Relaxed structures from a DFT study of Os on Ti's site in TiO2 (P42/mnm)

They can include metastable forms, forms that only their symmetry keeps from distorting, and reference structures, such as a clean host or a free molecule. Many lattices were held, and may come from another functional. Learned potentials proposed many of the starting structures, and made any amorphous part.

A supercell with the defect (96 O, 1 Os and 47 Ti atoms, charge -1, net moment 1 μB), relaxed in HSE06:
144
Lattice="0 9.1924 8.8595 9.1924 0 -8.8595 0 9.1924 -8.8595" pbc="T T T"
Ti 9.184 9.203 -14.886
O 7.794 7.786 -14.78
O 8.304 5.495 -13.294
Ti 6.887 6.912 -13.287
O 5.502 8.305 -13.297
O 8.294 10.091 -13.288
Ti 6.907 11.474 -13.28
Ti 9.185 9.197 -11.862
Ti 9.166 4.598 -11.821
O 7.788 7.789 -11.814
Ti 4.557 9.18 -11.804
O 6 10.6 -11.811
O 7.785 12.384 -11.81
Ti 6.911 11.485 -10.363
O 8.295 5.495 -10.338
Ti 6.895 6.892 -10.332
O 5.494 8.299 -10.336
O 3.706 10.078 -10.337
O 8.297 10.088 -10.334
O 5.49 12.896 -10.333
O 8.308 14.68 -10.337
O 7.773 3.207 -8.86
Ti 4.596 4.594 -8.857
O 6.001 6.002 -8.86
O 3.207 7.772 -8.859
O 7.787 7.787 -8.86
Ti 4.622 9.21 -8.869
O 5.997 10.592 -8.857
O 7.793 12.388 -8.858
Ti 9.173 13.766 -8.868
Ti 6.87 2.318 -7.41
O 5.48 3.713 -7.379
O 3.709 5.483 -7.381
O 8.298 5.494 -7.384
Ti 2.324 6.862 -7.382
Ti 6.894 6.896 -7.375
O 5.495 8.296 -7.382
O 3.703 10.082 -7.384
O 8.297 10.088 -7.387
Ti 2.331 11.47 -7.379
Ti 6.911 11.464 -7.378
O 5.491 12.894 -7.387
O 8.303 14.682 -7.385
Ti 6.917 16.057 -7.377
O 8.231 0.959 -7.32
O 0.945 8.247 -7.349
O 5.973 1.419 -5.891
O 3.189 3.187 -5.901
O 7.775 3.219 -5.892
Ti 4.603 4.596 -5.873
Ti 9.174 4.55 -5.913
O 1.413 5.983 -5.896
O 6.005 6.004 -5.902
O 3.209 7.78 -5.897
O 7.79 7.788 -5.906
Ti 4.591 9.161 -5.898
O 1.406 10.591 -5.921
O 6 10.597 -5.912
O 3.189 12.385 -5.903
O 7.789 12.386 -5.911
Ti 4.607 13.779 -5.916
O 6 15.196 -5.903
Ti 2.309 2.28 -4.422
O 5.487 3.706 -4.427
O 3.704 5.488 -4.426
O 8.305 5.501 -4.424
Ti 2.264 6.921 -4.414
Ti 6.916 6.891 -4.42
O 0.898 8.295 -4.422
O 5.495 8.305 -4.426
O 3.697 10.08 -4.434
O 8.294 10.091 -4.438
Ti 2.279 11.499 -4.429
Ti 6.921 11.463 -4.44
O 0.888 12.883 -4.437
O 5.488 12.897 -4.436
O 3.706 14.679 -4.434
O 3.193 3.189 -2.96
O 6.003 6 -2.96
Ti 4.596 9.222 -2.963
O 1.403 10.597 -2.955
O 5.982 10.607 -2.965
O 3.188 12.381 -2.96
O 7.779 12.403 -2.965
Ti 4.588 13.793 -2.986
O 1.419 15.165 -2.971
O 6.004 15.198 -2.96
O 3.222 16.966 -2.97
Ti 4.587 4.608 -2.944
O 1.404 6 -2.95
O 3.193 7.789 -2.95
O 7.786 7.794 -2.941
Ti 0.018 13.836 -2.945
Ti 2.278 2.332 -1.472
O 0.89 3.704 -1.476
O 3.702 5.49 -1.475
Ti 2.282 6.92 -1.477
Ti 6.857 6.917 -1.471
O 0.896 8.297 -1.475
O 5.49 8.303 -1.477
O 3.698 10.09 -1.479
O 8.243 10.143 -1.512
Ti 2.293 11.489 -1.473
Ti 6.862 11.527 -1.472
O 0.895 12.892 -1.476
O 5.483 12.903 -1.48
O 3.713 14.671 -1.482
O 0.966 17.421 -1.544
Ti 2.328 16.064 -1.442
O 1.414 1.413 -0.003
O 3.192 3.191 -0.001
Ti 0.016 4.62 0.011
Ti 4.598 4.597 0
O 1.4 5.997 -0.003
O 6.001 6.002 -0.001
O 3.197 7.793 -0.004
O 7.78 7.779 -0.004
Ti 0 9.19 0.004
Ti 4.569 9.179 0.009
O 1.406 10.599 -0.001
O 5.985 10.613 -0.002
O 3.192 12.384 -0.001
O 1.42 15.178 0.001
O 0.886 3.705 1.476
O 3.703 5.49 1.471
Ti 2.284 6.899 1.506
O 0.896 8.297 1.472
O 5.488 8.308 1.476
O 3.699 10.086 1.475
Ti 2.296 11.493 1.483
O 0.897 12.89 1.478
O 1.408 6.001 2.949
O 3.193 7.786 2.949
Ti 4.637 9.202 2.945
Ti 0.006 9.19 3.011
O 1.405 10.595 2.953
Ti 0.024 13.782 2.963
Ti 2.283 6.913 4.426
O 0.9 8.294 4.427
O 3.691 10.08 4.436
O 0.888 12.891 4.433
O 1.399 10.6 5.919
Ti 0.01 9.187 6.037
Os 0.001 9.192 8.854

A supercell with the defect (96 O, 1 Os and 47 Ti atoms, charge -1, net moment 3 μB), relaxed in HSE06:
144
Lattice="0 9.1924 8.8595 9.1924 0 -8.8595 0 9.1924 -8.8595" pbc="T T T"
Ti 9.191 9.192 -14.816
O 7.823 7.824 -14.691
O 8.305 5.49 -13.29
O 5.489 8.306 -13.289
O 8.304 10.104 -13.268
Ti 6.916 11.463 -13.28
Ti 9.161 4.571 -11.814
O 7.791 7.793 -11.789
Ti 4.588 9.18 -11.815
Ti 9.173 9.18 -11.819
O 6.004 10.595 -11.812
O 7.78 12.389 -11.808
Ti 6.88 6.881 -10.377
Ti 6.899 11.518 -10.356
O 8.298 5.486 -10.333
O 5.486 8.3 -10.333
O 3.702 10.085 -10.338
O 8.3 10.091 -10.328
O 5.481 12.879 -10.345
O 8.306 14.684 -10.337
O 7.781 3.194 -8.858
Ti 4.606 4.606 -8.854
O 5.995 5.995 -8.852
O 3.192 7.782 -8.858
Ti 4.63 9.23 -8.859
Ti 9.173 9.17 -8.871
O 5.997 10.596 -8.857
O 7.786 12.392 -8.861
Ti 9.184 13.784 -8.855
O 7.788 7.79 -8.849
Ti 4.603 13.794 -8.846
Ti 6.851 2.311 -7.402
O 5.484 3.701 -7.382
O 3.701 5.486 -7.383
O 8.298 5.487 -7.383
Ti 2.326 6.867 -7.391
Ti 6.893 6.892 -7.387
O 5.487 8.301 -7.383
O 3.7 10.084 -7.383
O 8.297 10.095 -7.385
Ti 2.32 11.514 -7.355
Ti 6.925 11.47 -7.374
O 5.488 12.9 -7.387
O 8.313 14.68 -7.385
Ti 6.903 16.094 -7.39
O 8.267 0.923 -7.341
O 0.923 8.269 -7.34
O 5.993 1.407 -5.898
O 3.189 3.19 -5.906
O 7.783 3.201 -5.901
Ti 4.609 4.61 -5.87
Ti 9.156 4.564 -5.902
O 1.407 5.995 -5.898
O 5.998 5.999 -5.912
O 3.201 7.784 -5.901
O 7.789 7.791 -5.912
Ti 4.574 9.167 -5.905
Ti 9.187 9.19 -5.874
O 1.405 10.6 -5.905
O 6 10.601 -5.911
O 3.184 12.378 -5.906
O 7.781 12.389 -5.909
Ti 4.616 13.81 -5.919
O 5.971 15.164 -5.839
Ti 6.901 16.091 -4.488
O 5.486 3.703 -4.429
O 3.702 5.487 -4.429
O 8.303 5.492 -4.431
Ti 2.268 6.923 -4.41
Ti 6.909 6.915 -4.407
O 0.91 8.306 -4.409
O 5.491 8.304 -4.431
O 3.698 10.082 -4.43
O 8.297 10.094 -4.447
Ti 2.285 11.481 -4.417
Ti 6.899 11.473 -4.447
O 0.889 12.891 -4.429
O 5.477 12.883 -4.422
O 3.689 14.671 -4.422
O 3.188 3.189 -2.955
Ti 4.613 4.618 -2.952
O 1.402 6.006 -2.952
O 5.998 5.999 -2.968
O 7.794 7.796 -2.978
O 5.99 10.601 -2.96
O 7.777 12.401 -2.963
Ti 4.586 13.781 -2.989
O 1.407 15.185 -2.961
O 3.208 16.971 -2.963
O 3.195 7.782 -2.948
Ti 4.612 9.215 -2.949
Ti 9.189 9.191 -2.892
O 1.404 10.598 -2.947
O 3.188 12.382 -2.949
Ti 0.031 13.826 -2.95
O 5.994 15.188 -2.93
Ti 2.325 2.325 -1.503
O 0.89 3.702 -1.478
O 3.684 5.48 -1.485
Ti 2.301 6.879 -1.488
O 0.896 8.299 -1.468
O 5.489 8.306 -1.478
O 3.701 10.087 -1.477
O 8.269 10.14 -1.539
Ti 2.284 11.484 -1.467
Ti 6.856 11.527 -1.466
O 0.895 12.896 -1.477
O 5.482 12.895 -1.472
O 3.702 14.677 -1.472
Ti 2.352 16.069 -1.456
O 0.947 17.464 -1.54
Ti 6.879 6.885 -1.431
O 5.968 5.97 -0.075
O 7.839 7.839 -0.074
Os 0.016 0.017 -0.018
O 1.388 1.389 -0.002
O 3.179 3.179 -0.003
Ti 0.01 4.604 0.001
O 1.402 5.996 0.002
O 3.198 7.786 -0.002
Ti 4.56 9.159 0.003
O 1.407 10.599 0.002
O 6.001 10.603 -0.002
O 3.192 12.385 0.002
O 1.409 15.196 -0.002
O 0.89 3.7 1.476
O 3.704 5.488 1.472
Ti 2.259 6.903 1.495
O 0.899 8.296 1.475
O 5.485 8.312 1.474
O 3.7 10.089 1.477
Ti 2.308 11.498 1.471
O 0.897 12.894 1.476
O 1.408 6.001 2.949
O 3.196 7.782 2.951
Ti 4.606 9.199 2.952
O 1.403 10.596 2.952
Ti 0.023 13.807 2.954
Ti 2.283 6.909 4.423
O 0.901 8.299 4.413
O 3.698 10.083 4.431
Ti 2.288 11.477 4.417
O 0.89 12.891 4.43
O 1.405 10.599 5.904
